Calculated properties

r2SCAN gives BaZn2Sn2O7 (I4/mmm) a bulk over shear modulus of 2.12, a longitudinal sound speed of 6.21 km/s, a transverse sound speed of 3.34 km/s, a mean sound speed of 3.73 km/s, a Debye temperature of 480 K and a minimum lattice thermal conductivity of 1.3 W/(m K).
r²SCAN+U predicts that Mg2TaWO6 (R3) has a bulk over shear modulus of 2.10, a longitudinal sound speed of 6.32 km/s, a transverse sound speed of 3.41 km/s, a mean sound speed of 3.81 km/s, a Debye temperature of 508 K and a minimum lattice thermal conductivity of 1.5 W/(m K).